Simulation summary

[r²SCAN+rVV10] Rb2AgCdBr5 in Cmc21: VB1–VB2 splitting = 0.03 eV
[r²SCAN+rVV10] C₄H₃ClO₄ in P2₁/c, monoclinic: NN H–O separation = 1.00 Å, NN C–H separation = 1.08 Å, NN C–O separation = 1.22 Å, d_NN(C–C) = 1.33 Å, NN C–Cl separation = 1.71 Å